Calculated properties

Task: estimate the r2SCAN+rVV10 result for antipolar orthorhombic (Pbca) Hf0.5Zr0.5O2 with Sr on 3.12% of the cation sites and Ta on 6.25% of the cation sites (stress-free, one quasi-random Zr15Hf14Ta2SrO64 cell).
Answer: ECN(Sr) 6.9, mean Sr bond length 2.387 angstrom, ECN(O) 3.4 and mean O bond length 2.134 angstrom

Q: What does r2SCAN+rVV10 give for Ruddlesden-Popper Sr4Ti3O10 with 2 K for Sr and 2 Ta for Ti in 2 formula units (lowest arrangement found, stress-free, space group C2) (remark: not checked against measurements; the Ruddlesden-Popper cell can't hold tilts that may lower it)?
A: The effective co-ordination number of strontium is 10.3, the maximum displacement d$_{max}$ of Sr from its ideal site is 0.11 angstrom, the mean titanium–ligand distance is 1.946 angstrom, the d$_{min}$ of Ti bonds is 1.784 angstrom, the effective co-ordination number of titanium is 5.7 and the maximum displacement d$_{max}$ of Ti from its ideal site is 0.22 angstrom.

Task: estimate the r2SCAN+rVV10 result for polar o-phase HfO$_2$ (Pca2_1) doped with Sr on 3.12% of cation sites, with 1.56% of the O sites vacant for charge compensation and a further 1.56% vacant uncompensated (0 GPa, Hf$_{31}$SrO$_{62}$ quasirandom supercell, single configuration).
Answer: ECN(Sr) 6.2, mean Sr bond length 2.433 angstrom, ECN(Hf) 6.6, mean Hf bond length 2.127 angstrom, ECN(O) 3.4 and mean O bond length 2.128 angstrom

Q: What does r2SCAN+rVV10 give for SrZrO$_3$ perovskite with 2 La on Sr sites and 1 strontium vacancy per 8 f.u. (most stable configuration found, stress-free, Pm symmetry) (remark: not checked against measurements)?
A: The effective co-ordination number of strontium is 7.7, the maximum displacement d$_{max}$ of Sr from its ideal site is 0.22 angstrom, the mean zirconium–ligand distance is 2.094 angstrom, the d$_{min}$ of Zr bonds is 2.043 angstrom, the effective co-ordination number of zirconium is 6 and the maximum displacement d$_{max}$ of Zr from its ideal site is 0.07 angstrom.

Task: estimate the r2SCAN+rVV10 result for ZrO$_2$ (polar orthorhombic Pca2₁) doped with Sr on 6.25% of the cation sublattice and charge-balanced by vacancies on 3.12% of O sites (in-plane lattice fixed to the polar phase's (001) plane at 0% biaxial strain, most stable orientation of this phase, one Zr$_{30}$Sr$_2$O$_{62}$ special quasirandom structure).
Answer: ECN(Sr) 6.2, mean Sr bond length 2.455 angstrom, ECN(Zr) 6.5, mean Zr bond length 2.139 angstrom, ECN(O) 3.3 and mean O bond length 2.142 angstrom

Q: What does r2SCAN+rVV10 give for SrO:Mg (rock salt, 4 Mg_Sr in 16 f.u.) (one SQS supercell relaxed to zero stress, P1 symmetry) (remark: not checked against measurements)?
A: The effective co-ordination number of strontium is 5.7, the maximum displacement d$_{max}$ of Sr from its ideal site is 0.37 angstrom and the maximum displacement d$_{max}$ of O from its ideal site is 0.58 angstrom.

Task: estimate the r2SCAN+rVV10 result for Sr-doped antipolar orthorhombic Pbca HfO$_2$ with 6.25% Sr on the cation sites and 3.12% charge-compensating O vacancies on the O sites (in-plane lattice fixed to the polar phase's (001) plane at -2% biaxial strain, most stable orientation of this phase, one Hf$_{30}$Sr$_2$O$_{62}$ special quasirandom structure).
Answer: ECN(Sr) 7.1, mean Sr bond length 2.511 angstrom, ECN(Hf) 6.6, mean Hf bond length 2.118 angstrom, ECN(O) 3.3 and mean O bond length 2.120 angstrom

Task: estimate the r2SCAN+rVV10 result for Sr-doped monoclinic Hf$_{0.5}$Zr$_{0.5}$O$_2$ (P21/c) with Sr on 6.25% of cation sites and charge-compensating vacancies on 3.12% of O sites (in-plane lattice fixed to the polar phase's (001) plane at +2% biaxial strain, most stable orientation of this phase, one Hf$_{15}$Zr$_{15}$Sr$_2$O$_{62}$ special quasirandom structure).
Answer: ECN(Sr) 5.7, mean Sr bond length 2.404 angstrom, ECN(Hf) 6.5, mean Hf bond length 2.118 angstrom, ECN(Zr) 6.4 and mean Zr bond length 2.132 angstrom

Task: estimate the r2SCAN+rVV10 result for charge-compensated Sr-doped tetragonal Hf$_{0.25}$Zr$_{0.75}$O$_2$ (P42/nmc) with Sr on 3.12% of cation sites and vacancies on 1.56% of O sites (0 GPa, Zr$_{24}$Hf$_7$SrO$_{63}$ quasirandom supercell, single configuration).
Answer: ECN(Sr) 7.3, mean Sr bond length 2.493 angstrom and mean Zr bond length 2.153 angstrom